{"compound": "trigonal PtSSe", "space_group": "No. 164", "system": "freestanding sheet, thickness of 2 layers", "method": "optB88-vdW", "electron affinity [eV]": 5.0}
{"compound": "rhombohedral PdZnF6(11-20) surface", "space_group": "No. 148", "system": "10.0 Å slab", "method": "DFT (PBEsol)", "electron affinity [eV]": 7.8}
{"compound": "cubic HfNH(110) surface", "space_group": "No. 216", "system": "8.7 Å slab", "method": "r2SCAN meta-GGA", "electron affinity [eV]": 2.7}
{"compound": "trigonal Ag2HfCl6", "space_group": "No. 162", "system": "freestanding sheet, thickness of 4 layers", "method": "optB88-vdW", "remark": "doubtful: the cell may not be fully relaxed", "electron affinity [eV]": 4.6}
{"compound": "monoclinic BiNbO4(010) surface", "space_group": "No. 15", "system": "11.2 Å slab", "method": "HSE06 hybrid DFT", "electron affinity [eV]": 4.3}
{"compound": "monoclinic CsAg3Se2(100) surface", "space_group": "No. 12", "system": "7.6 Å slab", "method": "DFT (PBEsol)", "electron affinity [eV]": 3.2}
{"compound": "Cs2Cd2SPo2", "space_group": "C2/m", "system": "(010) surface, 11.8 Å film", "method": "r²SCAN+rVV10", "electron affinity [eV]": 3.0}
{"compound": "monoclinic InAlTe3(010) surface", "space_group": "No. 9", "system": "6.4 Å slab", "method": "N12-SX", "electron affinity [eV]": 3.9}
{"compound": "orthorhombic BaCaCdSb2(100) surface", "space_group": "No. 36", "system": "7.1 Å slab", "method": "WC", "electron affinity [eV]": 3.1}
{"compound": "tetragonal Cs2MoOF5(100) surface", "space_group": "No. 107", "system": "9.7 Å slab", "method": "DFT (PBEsol)", "electron affinity [eV]": 3.5}
{"compound": "rhombohedral ordered Sn0.25Ge0.75(11-20) surface", "space_group": "No. 160", "system": "H-terminated 8.3 Å slab", "method": "DFT-LDA", "electron affinity [eV]": 3.7}
{"compound": "rhombohedral BaHfAs2(11-20) surface", "space_group": "No. 166", "system": "10.0 Å slab", "method": "HISS+SOC", "remark": "doubtful", "electron affinity [eV]": 3.3}
{"compound": "TiSiO4", "space_group": "P63mc", "system": "(10-10) surface, 4.8 Å film", "method": "HSE06 hybrid DFT", "electron affinity [eV]": 5.1}
{"compound": "orthorhombic CaSn2Te3(001) surface", "space_group": "No. 71", "system": "13.4 Å slab", "method": "DFT (PBEsol)", "electron affinity [eV]": 4.6}
{"compound": "monoclinic MgGa2GeO6(110) surface", "space_group": "No. 15", "system": "12.9 Å slab", "method": "GAM", "electron affinity [eV]": 4.8}
{"compound": "monoclinic ThZrTiO6(010) surface", "space_group": "No. 8", "system": "5.8 Å slab", "method": "DFT (PBEsol)", "electron affinity [eV]": 2.8}
{"compound": "monoclinic Rb2NaMnO4(010) surface", "space_group": "No. 11", "system": "5.9 Å slab", "method": "DFT (PBEsol)", "electron affinity [eV]": 1.7}
{"compound": "triclinic Si2Te2I", "space_group": "No. 2", "system": "freestanding sheet, thickness of 2 layers", "method": "mTASK", "electron affinity [eV]": 2.6}
{"compound": "orthorhombic K3NbSe2Te2(110) surface", "space_group": "No. 42", "system": "12.1 Å slab", "method": "r²SCAN+D3(BJ)", "electron affinity [eV]": 3.7}
{"compound": "α-CsReO4(001) surface", "system": "14.7 Å slab", "method": "DFT (PBEsol)", "electron affinity [eV]": 3.2}
{"compound": "rhombohedral CdZn4Se4Te(11-20) surface", "space_group": "No. 160", "system": "4.1 Å slab", "method": "DFT (PBEsol)", "electron affinity [eV]": 3.4}
{"compound": "trigonal Rb2KRhCl6(11-20) surface", "space_group": "No. 164", "system": "10.5 Å slab", "method": "HSE06 hybrid DFT", "electron affinity [eV]": 3.6}
{"compound": "trigonal NaTl2CrCl6(10-10) surface", "space_group": "No. 164", "system": "6.0 Å slab", "method": "HSE06 hybrid DFT", "electron affinity [eV]": 3.5}
{"compound": "monoclinic LuBiO4(010) surface", "space_group": "No. 15", "system": "5.5 Å slab", "method": "r2SCAN meta-GGA", "electron affinity [eV]": 5.8}